DFT results

| Crystal | Space group | Method | net spin moment [μ_B/atom] |
|---|---|---|---|
| Mg2Ta7H11 | Cm | r2SCAN meta-GGA | 0.00 |
| KSiB5 | P4mm | r2SCAN+rVV10 | 0.00 |
| Ba2EuTaO6 | R-3 | r2SCAN meta-GGA | 0.60 |
| HfPtSn | F-43m | r2SCAN meta-GGA | 0.00 |
| NaAuSeS | Cm | HSE06 hybrid DFT | 0.00 |
| AgVF7 | P21 | r2SCAN+U | 0.11 |
| antifluorite disodium sulfide | - | r2SCAN meta-GGA | 0.00 |
| RbAgS | P-6m2 | r2SCAN+rVV10 | 0.00 |
| KNaCoO3 | C2/c | r2SCAN+U | 0.00 |
| Y6PdI10 | P-1 | r2SCAN+rVV10 | 0.00 |
| potassium perrhenate | Cmcm | r2SCAN meta-GGA | 0.00 |
| half-Heusler TiPtGe | F-43m | DFT (PBEsol) | 0.00 |